Formula & Symmetry & Case & Functional & Remark & Result \\
\hline
ScSbTe3 & - & sheet & DFT-PBE & - & m$_h$* (harmonic average over directions) 0.915 m_0 \\
BiSb$_3$Se$_3$Te$_3$ & - & freestanding sheet & DFT-PBE & doubtful & m$_h$* (harmonic average over directions) 0.312 m_0 \\
SnSSe & - & freestanding sheet, uniaxial strain of +0.75% in the sheet plane, transverse to the shortest primitive vector & DFT-PBE & - & m$_h$* (harmonic average over directions) 0.382 m_0; energy relative to the unstrained structure 0.406 meV/atom; uniaxial stress (tension positive) 0.442 N/m \\
La3LuO4Cl4 & I4mm & - & DFT-PBE & doubtful & m$_h$* (harmonic average over directions) 1.059 m_0 \\
MgSiO$_3$ & Imm2 & Imm2 starting structure & PBE+D3 & - & m$_h$* (harmonic average over directions) 1.223 m_0 \\
ZnCdMg$_4$As$_4$ & Pm & - & DFT-PBE & - & m$_h$* (harmonic average over directions) 0.357 m_0 \\
BiCa$_3$Cl$_3$ & Pm$\bar{3}$m & - & DFT-r2SCAN & - & m$_h$* (harmonic average over directions) 0.374 m_0 \\
Zn$_2$Cd$_2$S$_3$Se & Pm & - & DFT-PBE & - & m$_h$* (harmonic average over directions) 0.336 m_0; Voigt–Reuss–Hill shear modulus 21.21 GPa; VRH-averaged elastic modulus E 56.50 GPa \\